Compound; Symmetry; Case; Method; Remark; Surface energy [J/m2]
(10-3) NaLiSn2N2 surface; Cm, No. 8; -; r²SCAN+rVV10; may be polar; 0.94
(110) Be2SnSiN4 surface; Pc, No. 7; -; r²SCAN; may be polar; 1.87
(110) HgBeTe2 surface; I-42d, No. 122; -; r²SCAN+rVV10; -; 0.39
(120) B2AsP surface; Pmc2_1, No. 26; -; r²SCAN+rVV10; -; 1.65
(0001) HgXe35 surface; P-6m2, No. 187; -; r²SCAN+rVV10; -; 0.08
Na2Sr4(O2)5; P21/c; (30-2) surface; r²SCAN; -; 0.43
(10-1) NaCuO2 surface; C2/m, No. 12; -; GGA-PBEsol; -; 0.28
(010) KTl3V2Sb2O12 surface; Pm, No. 6; -; r²SCAN+rVV10; may be polar; 0.99